First-principles data

MoSe2 (0001) [P63/mmc] deposited on Sr3Ti2O7 (001) [I4/mmm] by r²SCAN+rVV10 → work of separation 0.432 J/m², smallest cross-interface atomic separation 3.27 Å, interfacial dipole 0.566 eV
ZrO2 (110) [Fm-3m]/HfZrO4 (001) [P-1] [baddeleyite (001)] heterojunction by r²SCAN+rVV10 with HSE06 band edges → valence band offset ΔEv (positive if lower in HfZrO4) 0.0393 eV, conduction band offset ΔEc (positive if lower in HfZrO4) -0.334 eV
CuSe2 (010) [Pnnm] deposited on RbAgO (101) [I4/mmm] by r²SCAN+rVV10 → smallest cross-interface atomic separation 2.79 Å, interfacial dipole 2.48 eV
Rb2Se (111) [Fm-3m] deposited on Li2Se (111) [Fm-3m] by r²SCAN+rVV10 → work of separation 0.298 J/m², smallest cross-interface atomic separation 2.52 Å, interfacial dipole -1.15 eV
NiAl (110) [Pm-3m]/AgAlTe2 (110) [I-42d] stack by r²SCAN+rVV10 with HSE06 band edges (remark: this method failed a lab check: a barrier's change between two metals on one substrate) → electron barrier height 0.848 eV, hole barrier height 1.11 eV
Ag (111) deposited on PbWO4 (101) by r²SCAN+rVV10 (remark: this method failed a lab check: a work of adhesion's change between two substrates) → work of separation 0.540 J/m², min(W_sep, 2γ_metal) 0.537 J/m², equilibrium contact angle 125 °
Cmcm ScGe2(010) on P63mc BeO(10-10) by r²SCAN+rVV10 (remark: this method failed a lab check: work of separation) → work of separation 0.833 J/m²
two-layer LuCl(OH)2 by r²SCAN+rVV10 (remark: this method failed a lab check: normal stiffness) → normal stiffness 166 GPa/nm